{"compound": "bcc Fe", "space_group": "Im-3m", "system": "neutral Fe vacancy, 32-atom cell", "method": "DFT (PBEsol)", "density of electronic states g(E) within roughly 0.4 eV on either side of the Fermi level [states/eV per atom]": 1.007, "near-E_F spin polarization [%]": 26.17, "largest local magnetic moment (spin contribution) [μB]": 2.239}
{"compound": "MoTiSe4", "system": "sheet", "method": "MS2", "density of electronic states g(E) within roughly 0.4 eV on either side of the Fermi level [states/eV per atom]": 0.522}
{"compound": "NbHf5CN5", "space_group": "No. 156", "system": "Zr_Hf defect (site 4 of 5), 1 in 15", "method": "r²SCAN+D3(BJ)-ATM", "density of electronic states g(E) within roughly 0.4 eV on either side of the Fermi level [states/eV per atom]": 0.288}
{"compound": "Co2MoTiSi2", "space_group": "No. 31", "method": "DFT (PBE)", "density of electronic states g(E) within roughly 0.4 eV on either side of the Fermi level [states/eV per atom]": 0.661}
{"compound": "MoTiN2", "space_group": "No. 164", "system": "V_Mo^× defect, 36-atom cell", "method": "DFT (LDA)", "density of electronic states g(E) within roughly 0.4 eV on either side of the Fermi level [states/eV per atom]": 0.406}
{"compound": "TiLaGe2", "space_group": "No. 63", "method": "BLYP", "density of electronic states g(E) within roughly 0.4 eV on either side of the Fermi level [states/eV per atom]": 0.686}
{"compound": "B2 FeTi", "system": "Co_Fe defect, 6.25% Co", "method": "PW91", "density of electronic states g(E) within roughly 0.4 eV on either side of the Fermi level [states/eV per atom]": 0.458}
{"compound": "zirconium sulfocarbide MAX phase", "method": "DFT (PBEsol)", "density of electronic states g(E) within roughly 0.4 eV on either side of the Fermi level [states/eV per atom]": 0.225}